{"compound": "interstitial B at the coincidence interface of Si-terminated CoSi2(111) with bcc Ta(110)", "system": "minimum-energy interstitial site, Γ = 1/(1.22 nm²), surface cells 5:8, twist θ = 24.7°, strain ε(Ta) = 0.5% and -1.5%", "method": "r2SCAN", "remark": "not checked against measurements; an idealized interface, with no sites tried inside the Ta; it's nearly two separate defects in one place", "segregation energy from its most stable form, which pushes one Co off its site into an interstice, in bulk CoSi2 (negative if bound) [eV]": -0.85}
{"compound": "interstitial N at the coincidence interface of Si-terminated CoSi2(111) with β-Si3N4(0001)", "system": "solute coverage 1 atom per 0.49 nm², 4:1 coincidence cell, 0° rotation, Si3N4 strained -1.2% and -1.2%", "method": "PBEsol", "remark": "not checked against measurements; an idealized interface, with no sites tried inside the Si3N4; depends on the coverage, as the cell is narrow", "segregation energy from its most stable form, which pushes one Co off its site into an interstice, in bulk CoSi2 (negative if bound) (most stable site) [eV]": -1.43}